How well do first-principles methods describe LaFe4Al8 (I4/mmm)?

Lattice constant a
- lab: 8.9 Å (tetragonal)
- lab: 8.82 Å (ThMn12 type, X-ray diffraction)
- calculated, DFT (PBE): 8.841 Å
- calculated, DFT (PBEsol): 8.752 Å
- calculated, r2SCAN meta-GGA: 8.889 Å

Lattice constant c
- lab: 5.075 Å (tetragonal)
- calculated, r2SCAN meta-GGA: 5.012 Å
- calculated, DFT (PBE): 5.042 Å
- calculated, DFT (PBEsol): 4.992 Å